First-principles data

DFT-r2SCAN predicts that RbCrSe2 in R-3m, #166 (spins parallel) has an atomic volume of 24.8 Å³ per atom.